Simulation summary

reaction CH$_{3}$OH* + O* → CH$_{3}$O* + OH* on Mo(110) precovered with 10.7 O per nm², lateral cell area: 1.12 nm²; harmonic transition-state theory on RPBE//rev-vdW-DF2 (remark: the layer rearranges into a lower form than its reference; the layer has a lower arrangement that the search missed; the layer rearranges into a higher form than its reference, and a lower one may exist); log10 of the backward rate constant in s⁻¹ (300 °C, per site at unit coverages) 1.9
the reaction O2* → 2 O* on Rh(111) precovered with 6.0 P per nm², 1.01 nm² cell; harmonic transition-state theory on rev-vdW-DF2 (remark: this method missed its lab check on clean surfaces' barriers; no saddle, as the path falls straight to the products; may be too fast, as any rise to the separated fragments isn't counted; a reactant or product has no intact minimum); log10 of the backward rate constant in s⁻¹ (300 °C, per site at unit coverages) -18.5
the reaction Ru(CH3)Cp(CO)2* + O* → Ru(cyclo[CCHCHCHCH])(CH3)(CO)2* + OH* on Ru(0001); harmonic transition-state theory on optB88-vdW//rev-vdW-DF2 (remark: the same calculation in rev-vdW-DF2 missed its lab check on barriers; a ligand is bound by another atom than usual; an adsorbate's ring lies on the surface, and has nearly left its metal); log10 of the backward rate constant in s⁻¹ (300 °C, per site at unit coverages) -4.8
reaction Ni(dmap)2* → Ni(dmap)* + dmap* on Ni/Si-terminated NiSi(111) precovered with 13.0 Si per nm², 1.54 nm² cell, dmap: 1-dimethylamino-2-propoxide; harmonic transition-state theory on RPBE//rev-vdW-DF2 (remark: the surface itself rearranges; the search may have missed a lower arrangement of the layer); log10 of the backward rate constant in s⁻¹ (300 °C, per site at unit coverages) -17.8